At the r2SCAN meta-GGA level, the (11-20) Li1 Na1 Te2 Zn1 surface (space group P3m1) (6.6 Å thick film) shows a calculated minimum vertical band gap of 2.372 eV.
According to GGA-PBEsol, the (11-20) ordered InTe0.4Se0.2S0.4 surface (space group R-3m) (6.2 Å thick film) has a work function of 4.59 eV.
At the AM05 level, a Cd-on-In substitution (site 1 of 2) in ordered In0.5Al0.5N (space group Pmm2) (1 out of 12) (remark: doubtful: the moment doesn't fit the electron count, so bands are partly filled on this k-mesh) shows a total spin moment per cell of 0.714 μB and a max. atomic spin moment ms of 0.116 μB.
According to AM05, a neutral Sc vacancy defect (11-fold site) in Sb2 Sc6 W1 (space group P31m) (pure-element reservoirs, 27-atom supercell) (remark: doubtful: it includes the strain energy of another functional's geometry) has a defect formation energy of 2.87 eV.
According to GGA-PBEsol, Ni1 Pt1 Rh6 (space group Cmmm) (remark: doubtful: it relaxed to a cell whose proportions differ from the given one's by over 8%) has a total magnetic moment per atom of 0.10 Bohr magnetons per atom.
At the HSE06 hybrid DFT level, Hf1 Si1 W1 (space group Pnma) shows a density of electronic states g(E) within roughly 0.4 eV on either side of the Fermi level of 0.315 states/eV per atom.
According to r²SCAN+rVV10, Co1 Cr1 Mg1 S4 (space group Imma) has a calculated widest DOS gap near the Fermi level EF of 1.014 eV and a calculated E_LUMO − E_HOMO of 1.014 eV.
At the PBEsol+D3(BJ) level, Cd1 K4 P2 (space group R-3m) shows a formation enthalpy of -0.34 eV/atom.
At the r2SCAN meta-GGA level, the (110) Au1 In3 Zr4 surface (space group P4/mmm) (4.4 Å thick film) shows a density of electronic states g(E) within roughly 0.2 eV on either side of the Fermi level of 1.694 states/eV per atom.
According to HISS+SOC, the (100) Au1 O1 Y1 surface (space group P4/nmm) (9.5 Å thick film) has an E_vac − E_CBM of 3.53 eV.
At the HSEsol level, the (101) surface of Ti2Ni (space group I4/mcm) (13.2 Å film) shows a density of electronic states g(E) within roughly 0.2 eV on either side of the Fermi level of 0.795 states/eV per atom.
According to r2SCAN meta-GGA, the (11-20) Co1 Ir3 surface (space group R-3m) (6.7 Å thick film) has a total magnetic moment per atom of 0.71 Bohr magnetons per atom.
At the HSE06 hybrid DFT level, the (101) surface of Ru2Co2CuAl5 (space group P4/mmm) (11.6 Å film) shows a work function of 3.88 eV.
According to PET-MAD-S 1.6 (machine-learned potential), Al8 As1 In2 N8 Sb1 (space group P-4) has a polycrystalline transverse sound velocity of 4.170 km s⁻¹ and a Debye temperature (elastic) of 578.2 K.
According to GGA-PBEsol, AgNbSe3 (space group Cmcm) has a volume per atom of 20.4 Å^3/atom.
According to HSE06 hybrid DFT, the (101) Ba5 Ca1 surface (space group P4/mmm) (13.7 Å thick film) has a work function of 2.29 eV.
At the GGA-PBEsol level, the (100) Ca1 Rh1 Si1 surface (space group P4/nmm) (10.2 Å thick film) shows a density of electronic states g(E) within roughly 0.2 eV on either side of the Fermi level of 0.608 states/eV per atom.
At the MACE-MPA-0 (machine-learned potential) level, the (110) surface of MgHfZrAg (space group P4mm) (8.9 Å film) shows a surface energy γ of 1.29 J m-2.
According to HSE06 hybrid DFT, Mn substituting for Ni in MgNi2 (space group Fd-3m) (1 in 16) (remark: doubtful: the cell isn't fully relaxed) has a substitutional energy of -2.70 eV.
At the DD-PBE0 level, a neutral P-on-Ga antisite in In3GaP3Sb (space group Amm2) (32-atom cell) shows a calculated E_LUMO − E_HOMO of 0.000 eV.
According to r²SCAN+SOC, the (10-10) Ge2 Pt1 Ti6 surface (space group P-62m) (12.4 Å thick film) (remark: doubtful: it includes the strain energy of another functional's geometry) has a surface energy γ of 2.22 J m-2.
According to GGA-PBEsol, the (010) Cr4 N1 surface (space group Fdd2) (4.6 Å thick film) (remark: doubtful) has a total magnetic moment per atom of 0.22 Bohr magnetons per atom.
At the HSE06 hybrid DFT level, ordered CdS0.75Te0.25 (space group R3m) shows a calculated bandgap of 0.67 eV.
At the GGA-PBEsol level, Br substituting for Se in Sb2SeTe2 (space group Pnma) (1 in 8) shows a unit-cell parameter a of 9.109 Å, a lattice parameter b of 6.071 Å, a lattice parameter c of 11.93 Å, an average nearest-neighbor distance at the 2-coordinate dopant site of 2.900 Å and a volumetric strain based on volume per atom of -0.893 %.